MgNi₂O₃ (C2/m); WC; maximum local spin moment 1.375 μ_B
Pb₃ZnSn₂S₆ (C2/m); SevenNet-l3i5 (machine-learned potential) (remark: without LO-TO splitting); highest phonon wavenumber at q = 0 (without LO–TO splitting) 313 cm⁻¹